Simulation summary

crystal, symmetry, case, method, calculated band gap [eV]
cesium hexachloroselenate(IV), Fm-3m, -, r2SCAN, 2.83
SrZn3, C2/m, "(100) surface, 6.1 Å film", PBEsol, 0.00
CsLaSnF6, P321, -, HSE06, 5.62
CaFeNiSi2 (100) surface, I-4m2, 11.6 Å thick, HSE06, 0.00